We ran B3LYP-D4/C-PCM on the intermediate that forms as H₂SO₄ cleaves the In–O bond of an aqueous In(OH)₂(H₂O)-OIn(OH)₂(H₂O) cluster representing In₂O₃ (3 further explicit waters, etchant at 1 mol/L, its parts already together, a path on which the metal first binds the new group; at this point: with the bond whole and a new group other than water on the metal) and found that its d(In–O) for the bond to the leaving group is 2.172 Å.